Calculated properties

MnP-type PtSi, substitutional Ge impurity at the Si site (Ge_{Si}), 25% Ge; WC; density of states N(E) averaged over approximately E_F ± 0.4 eV: 0.246 states/eV per atom